Crystal  Symmetry  System  Theory  Remark  Result
LiN<sub>3</sub>  C2/m  -  DFT (r2SCAN)  -  computed band gap 4.12 eV
LaRhSn<sub>2</sub>  Cmcm  -  DFT (LDA)  -  density of states within about 0.2 eV of the Fermi level 0.496 states/eV per atom
Co2Ni2Cu  P-3m1  -  DFT-PBEsol  -  lattice constant a 2.465 Å; lattice constant c 10.02 Å; density 9.409 g/cm³; mean distance to the nearest neighbour 2.432 Å; mean distance from Co to its 12 nearest neighbours 2.444 Å
Rh5SiGe2  Pmc21  -  SCAN  -  density of states within about 0.4 eV of the Fermi level 0.487 states/eV per atom
Sc<sub>4</sub>ZnN<sub>3</sub>  P6<sub>3</sub>/mmc  -  optB88-vdW  -  density of states within about 0.4 eV of the Fermi level 0.409 states/eV per atom
Sn<sub>2</sub>Pt<sub>3</sub>S<sub>3</sub>Se<sub>7</sub>  P3m1  neutral selenium vacancy (site 3 of 7), 45-atom simulation cell  hybrid DFT (HSE06)  -  density of states within about 0.4 eV of the Fermi level 0.066 states/eV per atom
Ca2RhAl3  P63/mmc  -  PET-OMat-S (machine-learned potential)  -  elastic constant C44 48.40 GPa; Poisson's ratio (Hill average) 0.240; longitudinal speed of sound in a polycrystal 5.816 km/s; transverse speed of sound in a polycrystal 3.402 km/s; elastic Debye temperature 413.8 K
Zr<sub>2</sub>Ni<sub>7</sub>(001) surface  C2/m  17.9 Å thick layer  BEEF-vdW  -  computed band gap 0.00 eV
Fe3CoNi  P4mm  (110) surface, 5.2 Å film  hybrid DFT (HSE06)  doubtful: it includes the strain energy of another functional's geometry  surface energy 1.76 J/m2
ZrSn<sub>3</sub>S<sub>4</sub>Se<sub>4</sub>  C2/m  chlorine at the sulfur position (next to 3 Sn), 1 out of 8  hybrid DFT (HSE06)  -  substitution energy -0.59 eV
Sr<sub>2</sub>Ag<sub>4</sub>ZnSn<sub>3</sub>  P-4m2  -  optB88-vdW  -  density of states within about 0.4 eV of the Fermi level 0.451 states/eV per atom
EuIr<sub>2</sub>Si<sub>2</sub>(100) surface  I4/mmm  4.1 Å thick layer  SevenNet-l3i5 (machine-learned potential)  -  surface energy 1.59 J/m2
Ag<sub>2</sub>NiCr<sub>2</sub>Se<sub>6</sub>  C2/m  neutral nickel on the chromium site, 33-atom simulation cell, with respect to the elemental phases  optB88-vdW  doubtful: it includes the strain energy of another functional's geometry  defect formation energy 1.15 eV
HfNbPd  P4/nmm  (100) surface, 8.5 Å film  r2SCAN+D3(BJ)-ATM+SOC  -  surface energy 2.51 J/m2
RhF<sub>3</sub>  Fd-3m  neutral fluorine vacancy, 32-atom host supercell, F-rich regime  BEEF-vdW  doubtful: it includes the strain energy of another functional's geometry  defect formation energy 3.71 eV
MoNi4  I4/m  (100) surface, 11.3 Å film  OFR2  doubtful: it includes the strain energy of another functional's geometry  surface energy 3.03 J/m2
WMoRuCo<sub>5</sub>  Amm2  -  DFT-PBEsol  -  volume 11.6 Å³/atom
ScHfIr<sub>2</sub>  Cmmm  -  HSE03  -  density of states within about 0.4 eV of the Fermi level 0.357 states/eV per atom
TaWSe<sub>4</sub>  Pmma  2D form, 2-layer-thick film  rVV10  -  density of states within about 0.2 eV of the Fermi level 0.579 states/eV per atom
NaBa2O6I  Fm-3m  (110) surface, 11.7 Å film  DFT-PBEsol  -  ionization energy 5.70 eV
ScPtPdIn(110) surface  F-43m  9.2 Å thick layer  BLYP  doubtful  density of states within about 0.2 eV of the Fermi level 0.515 states/eV per atom
Ba<sub>3</sub>CaO<sub>4</sub>  Pm-3m  -  HSE12  -  hole mass (harmonic mean over directions) 0.847 m_e
Co<sub>3</sub>Pt<sub>3</sub>Ni(11-20) surface  R3m  4.0 Å thick layer  DFT-PBEsol  -  net moment 1.14 μB/atom
La2Se3  P21/m  neutral Se vacancy (6-fold site), 30-atom cell, Se-rich  DFT (LDA)  doubtful: it includes the strain energy of another functional's geometry  defect formation energy 2.82 eV